Calculated properties

rhombohedral KLaTe₂ [R3̄m, #166] | r2SCAN+rVV10 | static dielectric constant 11.6
orthorhombic Cs₂CaZn₂Te₄ [Ibam, #72] | r2SCAN | computed least direct gap 2.55 eV
orthorhombic ZnAl₂P₄ [Pna2₁, #33] | r2SCAN | energy above competing phases 67 meV/atom
Cs2AgSbI6 [R-3] | HSE06 | computed least direct gap 2.08 eV